* aqueous [AlCl(H2O)5]²⁺, octahedral, singlet: B3LYP-D4/C-PCM with no outer waters aluminum–chlorine bond length 2.239 angstrom, distance from Al to the nearest coordinated water oxygen 1.915 angstrom, longest Al–water bond distance 1.935 angstrom